DFT results

Q: What does r2SCAN+U give for CaMnO₃ (P6₃22)?
A: The separation of the two highest valence bands in the VBM spin channel is 0.34 eV.

Task: estimate the r2SCAN+U+rVV10 result for Rb3MnGe2Br9 (P-3m1).
Answer: separation of the two highest valence bands in the VBM spin channel 0.26 eV